First-principles data

Task: estimate the SevenNet-l3i5 (machine-learned potential) result for Ag12CuAu (Cmmm).
Answer: atomic volume 17.6 Å^3/atom

Q: What does GGA-PBEsol give for Nb3Mo2Cu2 (R3m) (at 3 GPa)?
A: The atomic volume is 15.3 Å^3/atom.